Computed values

formula	system	theory	remark	result
CH2C(C)C(CH2)CH2 adsorbed on the Ru (10-15) facet	-	rev-vdW-DF2	-	net Bader charge of the adsorbate -0.93 e; work function change upon adsorption at one adsorbate per 1.35 nm² -0.35 eV; highest adsorbate normal-mode frequency (harmonic approximation) 3140 cm⁻¹
the gas-phase dissociative ionization e⁻ + Ru(Me-amd)2(CO) → Ru(Me-amd)2⁺ + CO + 2 e⁻	Me-amd: N,N'-dimethylacetamidinato	PBE0-D3(BJ)//ωB97X-D3(BJ)	not checked against measurements; a ground state's spin is unsure	thermochemical threshold at 0 K 7.89 eV